Task: estimate the HISS result for Re on the Hf site in monoclinic HfO2 (net spin 2 μB at charge -1 and 3 μB at charge -2) (remark: a lower electronic state was found; one charge is never the lowest (negative U); the spin is unsure; one vibration describes it poorly; the host also self-traps holes; such values missed their lab check).
Answer: PL FWHM (0 K, hole capture, initial charge -2) 0.43 eV

Task: estimate the r2SCAN+rVV10 result for the band of the antisymmetric deformation of CH3 bonded to N (mixed with the antisymmetric deformation of CH3 bonded to C; 5 modes per cell) at the reacting site before the step O-H* + O-Hf(NEtMe)3* → (O)2Hf(NEtMe)2* + HNEtMe (earlier: Hf(NEtMe)4 binds at O-H and loses NEtMe as HNEtMe) on SiO2 (amorphous, surface OH: 4.1 nm⁻²) (1.5 nm² cell) (remark: such values missed their lab check in r2SCAN+rVV10; one small patch, and a learned potential made the glass).
Answer: minimum harmonic wavenumber among the band's modes 1472 cm⁻¹ and harmonic wavenumber of the highest mode in the band 1509 cm⁻¹

Q: What does hybrid DFT (HSE06) give for wurtzite AlN alloyed with Mg and Si at 12.5% and 12.5% of the cation sites, respectively (stress-free, one quasi-random Al36Mg6Si6N48 cell)?
A: The longitudinal sound velocity v_33^D is 10.79 km/s.

Q: What does ωB97M-V/C-PCM//B3LYP-D4 give for the aqueous cleavage of the Ta-O bond of TaO(OH)2-OTaO(OH)2 (a cluster model of Ta2O5) by OH⁻ (3 further explicit waters, etchant at 1 mol/L, hydrolysis) (remark: this method missed its lab check; the metal has fewer neighbors than in many solids, so may react far more easily than its film; the metal may hold too few waters; ωB97M-V's barriers on metals are below measured ones; forms with a further bridge, which can be much lower, were left out)?
A: The overall free-energy barrier ΔG‡ (25 °C, largest climb from the reactants or any earlier minimum) is 98.2 kJ mol⁻¹ and the log10 of the Eyring rate constant per bond (s⁻¹) at 25 °C and 1 M etchant is -4.4.

Task: estimate the RPBE//rev-vdW-DF2 result for the reaction Mo(CH2CHCH2)Cp(CO)2(g) + 18 H2O(g) → Mo(s) + 10 CO2(g) + 23 H2(g) (remark: this method missed its lab check, putting depositions too far uphill).
Answer: electronic energy change of the reaction, ΔE 6.47 eV, thermodynamic driving force as ΔG of reaction at 200 °C, each gas at 1 bar -4.53 eV, thermodynamic driving force as ΔG of reaction at 300 °C, each gas at 1 bar -5.99 eV and thermodynamic driving force as ΔG of reaction at 400 °C, each gas at 1 bar -7.51 eV

Task: estimate the r2SCAN+rVV10 result for the clean Cu(100) surface after uptake of 7.9 Cl atoms/nm² (1.01 nm² cell).
Answer: Q_Bader (mean, before modification) of surface Cu that ends up bonded to 2 added Cl -0.02 e, average Bader charge on surface Cu atoms with 2 added Cl, after surface modification 0.26 e, ⟨d(Cu–Cu)⟩ of the intact back bonds before modification for surface Cu bonded to 2 of the added Cl atoms 2.499 Å and avg. Cu-Cu back bond length, modified surface, intact bonds, surface Cu with 2 added Cl 2.520 Å

Task: estimate the LAK + Landauer transport result for Zn at the Σ11 [1-10] symmetric tilt grain boundary with (113) boundary plane in fcc Rh (substituting for Rh, 8.35 solute atoms per nm²) (remark: the same calculation in r2SCAN missed its lab check on pure metals' clean boundaries; may not be converged).
Answer: RA_doped − RA_clean 0.354 fΩ m², ASR (area-specific resistance) 0.540 fΩ m², average electron reflection coefficient 56.3 % and Landauer conductance divided by cross-sectional area 1.042 ×10¹⁵ S/m²

Task: estimate the r2SCAN-D4//ωB97X-D3(BJ) result for the dissociation of gaseous ZnI into Zn and I atoms (remark: not checked against measurements).
Answer: bond dissociation energy at 0 K 1.30 eV

Task: estimate the DD-PBE0 on HSE06 geometries result for vanadium at an interstitial site in Si-I (charge 0, spin 5/2, about Td symmetry, nucleus: Si with 4 Si at 2.35 to 2.36 Å, 5.95 Å from the atom with the most spin, mean of 12 alike) (remark: the ground state is unsure; the isotropic part lacks core polarization).
Answer: A_iso(²⁹Si) -4.02 MHz and anisotropic HF interaction constant b for ²⁹Si (defined by A∥ = a + 2b) -0.15 MHz

Q: What does DFT-PBEsol give for nickel at the coincidence interface joining Cu(111) to bcc Ta(110) (one solute atom per 0.78 nm², matched at 14:10 surface cells, rotated by 10.2°, Ta strained by 3.1% and -2.7%) (remark: the same calculation in r2SCAN missed its lab check; an idealized interface, with no sites tried inside the Ta; the conductor would break within itself first)?
A: The Rice-Wang strengthening energy per solute atom (positive = strengthening, negative = embrittling), solute remaining on the Ta surface is 0.14 eV.

Task: estimate the r2SCAN on r2SCAN+rVV10 geometries result for a Cl atom (bonded to Ti, and to Ga of the surface) of intact adsorbed TiCl4 on bare amorphous InGaZnO4 (coverage 0.86 per nm²) (remark: one small patch, and a learned potential made the glass).
Answer: net Bader charge of the chlorine atom in the ground state -0.56 e, Bader charge on core-ionised Cl, counting the hole's positive charge 0.06 e and Bader electrons gained by the adsorbate upon core-hole creation (overestimates the charge transfer) 0.23

Task: estimate the DFT (r2SCAN) result for H at an interstitial site in Ru (P63/mmc) (most stable site, H next to 6 Ru).
Answer: q_Bader(H) -0.20 e and hydrogen atomic volume V from Bader partitioning 2.4 Å^3

Q: What does hybrid DFT (HSE06) give for Cu on the In site in bixbyite In2O3 (Ia-3) (charge -1, spin 1/2, on the In site with 6 O at a mean 2.19 Å, about C2 symmetry, nucleus: O with 3 In at 2.13 to 2.18 Å and 1 Cu at 2.17 Å, 2.17 Å from the atom with the most spin, mean of 2 alike)?
A: The Fermi contact hyperfine coupling a_iso of ¹⁷O is -24.8 MHz, the axial component of the ¹⁷O hyperfine tensor, (A∥ − A_iso)/2 is -8.68 MHz, the ¹⁷O C_Q is 1.30 MHz, the quadrupolar asymmetry parameter η_Q is 0.48, the net unpaired spin inside the atomic Voronoi polyhedron is 0.047 electrons and the atomic s spin population ρ_s (PAW sphere) is 0.003 electrons.

Task: estimate the DFT (r2SCAN) result for P segregant at the N-terminated Rh(111)/TiN(111) coincidence interface (substituting on the most compressed Rh site, one solute atom per 1.00 nm², matched at 16:13 surface cells, rotated by 13.9°, TiN strained by -0.4% and -0.4%) (remark: not checked against measurements; an idealized interface, with no sites tried inside the TiN).
Answer: E_seg vs. substitutional solute in bulk Rh (E_seg < 0: segregation favored) -1.01 eV

Q: What does r2SCAN on r2SCAN+rVV10 geometries give for a C atom (in C6H17N3Si; bonded to 3 H and N; C-N 1.45 Å) of reacted SiH(NMe2)3 (split into C6H18N3Si (on W) and H (on W)) on pristine tungsten (110) substrate (coverage 0.88 per nm²) (remark: other products may be lower; the hole is probably overscreened in this small cell)?
A: The Bader charge on core-ionised C, counting the hole's positive charge is -0.76 e and the Bader electrons gained by the adsorbate upon core-hole creation (overestimates the charge transfer) is 0.50.

Task: estimate the DFT (r2SCAN) result for an In atom (neighbours O at 2.09, 2.12, 2.19, 2.21, 2.26 and 2.31 Å; nearest metal In at 3.16 Å; 2.73 Å from the defect) at interstitial H (charge +1; as a hydroxyl; nearest metals In at 2.5 Å, Ga at 2.6 Å, In at 2.7 Å, In at 2.7 Å and In at 2.8 Å) in amorphous In-Ga-Zn-O (In:Ga:Zn = 3:1:1) (remark: not checked against measurements; a learned potential made the glass; without the cell's charged background, about 0.2 eV higher per unit of positive charge; with the core hole its sign may differ).
Answer: initial-state chemical shift of the In 1s binding energy from its mean in the defect-free film 0.08 eV and In 1s binding energy shift without final-state effects, relative to the same atom in the absence of the defect 0.34 eV

Task: estimate the rev-vdW-DF2 result for an antiparallel bilayer of HfS2 in AbC AcB stacking (sites lettered from the bottom, anions in capitals, doped by two symmetric gates, carriers at 300 K, atoms held fixed, steps are vacuum above minus below, each extrapolated to the plane midway between the outermost atoms) (remark: the same calculation in r2SCAN+rVV10 missed its lab check).
Answer: electrostatic potential step at n_e = 3×10¹³ cm⁻² 10.0 mV

Q: What does DFT (r2SCAN) give for Mg substituting for Sc at the Σ5 (210)[001] symmetric tilt grain boundary in L12 Al3Sc (2.68 solute atoms per nm²)?
A: The nearest-neighbour Mg–Al spacing (minimum) is 2.87 Å and the grain boundary expansion relative to the clean boundary, measured along the boundary normal is -0.01 Å.

Q: What does rev-vdW-DF2 with spin-orbit coupling give for a 3-layer stack of WSi2N4 in AbBcBbA BaAcAaB AbBcBbA stacking (sites lettered from the bottom, anions in capitals) (remark: not checked against measurements)?
A: The share of the CBM partial charge density in layer 2 from the bottom is 33 % and the share of the CBM partial charge density in layer 3 from the bottom is 33 %.

Task: estimate the transition-state theory with Eckart tunneling on PBE0-D3(BJ)//ωB97X-D3(BJ) result for VOCl3 + NH3 → V(NH2)(OH)Cl3 (addition, gas phase) (remark: not checked against measurements; may be far slower at low pressure).
Answer: log10 rate constant (cm3 molecule-1 s-1, 100 °C, high-P limit) -35.8, log10 rate constant (cm3 molecule-1 s-1, 200 °C, high-P limit) -31.2, log10 rate constant (cm3 molecule-1 s-1, 300 °C, high-P limit) -28.1 and log10 rate constant (cm3 molecule-1 s-1, 400 °C, high-P limit) -25.9

Q: What does scalar-relativistic ωB97M-V give for an isolated pair of neutral Cr and Zn atoms (lowest electronic state found, head-on collision, by centre-of-mass energy) (remark: not checked against measurements)?
A: The minimum interatomic separation R_min in a collision at 1000 eV is 0.525 Å and the minimum interatomic separation R_min in a collision at 3000 eV is 0.3699 Å.

Q: What does harmonic transition-state theory on RPBE//rev-vdW-DF2 give for CH2N(ads) → CH2(ads) + N(ads) on Al-terminated Al3Ta(110)?
A: The log₁₀ of the forward rate constant k_f (s⁻¹) at 200 °C is 0.9, the log₁₀ of the forward rate constant k_f (s⁻¹) at 300 °C is 3.0, the log₁₀ of the forward rate constant k_f (s⁻¹) at 400 °C is 4.6 and the log10 of the backward rate constant in site⁻¹ s⁻¹ at 300 °C and unit coverages is 0.4.

Q: What does r2SCAN on HSE06 geometries give for the Zr self-interstitial in monoclinic O2Zr (charge +3, spin 1/2, about C1 symmetry, nucleus: Zr with 7 O at 2.01 to 2.36 Å and 1 Zr at 2.57 Å, 2.57 Å from the atom with the most spin) (remark: hardly checked against measurements for such a metal; the orbital term is left out, and may be large; the isotropic part lacks core polarization; in a test radical the isotropic part was over 25% off the all-electron value)?
A: The ⁹¹Zr dipolar hyperfine term T (A∥ = a_iso + 2T) is -15.7 MHz.

Task: estimate the CCSD(T)//PBE0-D3(BJ) result for the gas-phase reaction InCl2(NiPr2) → InCl2(NHiPr) + propene (remark: not checked against measurements).
Answer: ΔH^‡(298 K), single step 264.2 kJ mol⁻¹